DFT results

Calculations on the etch step (*Si)2(*SiH)Si(NH2) + H2O(g) + H2O(g) → (*Si)2(*SiH)Si(OH) + H2O(g) + NH3(g) (H2O replacing NH2, with a second H2O as the proton's relay) on NH$_2$/H-terminated Si(100)-(2×1) (one of each per dimer, all NH$_2$ on one side of the row) (1.18 nm² cell) with HSE06-D3(BJ)//r2SCAN+rVV10 (remark: r2SCAN+rVV10 missed its lab check on barriers) yield an E$_{act}$ (adsorbed reactants → TS) of 0.99 eV, a transition state energy E$_{TS}$ referenced to the free reactants of -0.09 eV and a backward barrier from the surface-bound products of 0.92 eV.

With HSE06-D3(BJ)//r2SCAN+rVV10, we obtain for the reaction OH* + OctPO3H2 → C8H18O3P* + H2O (OctPO3H2 = octylphosphonic acid) on methyl-terminated amorphous SiO$_2$ with residual OH (2.8 Si-CH$_3$ and 1.4 OH per nm²), a model of SiOCH (2.90 nm² cell) (remark: r2SCAN+rVV10 missed its lab check on barriers; one patch of a glass that a learned potential made; the slab may have a lower form) a surface reaction barrier starting from the adsorbed state of 0.86 eV and a ΔE$_{TS}$ (vs. separated reactants) of -0.75 eV.